DFT results

compound & symmetry & theory & result \\
\hline
Fe$_{4}$Co$_{2}$PtNi$_{9}$ & Pmmm & PET-OMat-S (machine-learned potential) & formation energy -0.1 eV/atom \\
Ag$_{2}$CuVTe$_{4}$ & P$\bar{4}$2m & r2SCAN & lattice constant a 6.365 Å; lattice constant c 5.977 Å \\